According to HSE06, interstitial hydrogen in amorphous InGaZnO₄ quenched at 3 K/ps (168-atom model no. 3) (remark: a learned potential made the glass; not checked against measurements; the RPA puts such levels lower in energy) has a conduction band minimum minus the (+1/-1) transition level from the lowest formation energy over sites in each charge state (only the hydride included for -1) of -0.90 eV and a depth of the thermodynamic transition level ε(+1/-1) below the CBM, using the most stable site for each charge of -0.55 eV.

At the r2SCAN level, oxygen interstitial defect in amorphous In-Ga-Zn oxide of metal composition In:Ga:Zn = 3:1:1 (site whose q = 0 optimized structure is a peroxide, cation distances 2.19 and 2.24 Å (both In) for one O, 2.05 Å (Zn), 2.21 Å (In) and 2.22 Å (In) for the other) (remark: a learned potential made the glass; not checked against measurements, and a related check on crystals missed; the RPA puts such levels lower in energy; one site in one model) shows an E_c − ε(0/−2) of 0.44 eV.

At the DD-PBE0 level, H interstitial in amorphous In₂O₃ (180-atom model no. 6) (remark: a learned potential made the glass; not checked against measurements) shows a conduction band minimum minus the (+1/-1) transition level from the lowest formation energy over sites in each charge state (only the hydride included for -1) of -1.00 eV and a depth of the thermodynamic transition level ε(+1/-1) below the CBM, using the most stable site for each charge of -0.83 eV.

According to r2SCAN, N on O's site in amorphous Ga-Zn oxide (Ga:Zn = 1:5) (at an O site originally bonded to Ga at 1.80 Å, Ga at 1.82 Å, Zn at 1.96 Å) (remark: a learned potential made the glass; not checked against measurements, and a related check on crystals missed; a single hole may be bound too weakly; one site in one model; includes a lasting rearrangement of the glass; the holes would rather be in the valence band) has an E_c − ε(+1/0) of 1.52 eV and an ε(+1/0) − E_v of -0.14 eV.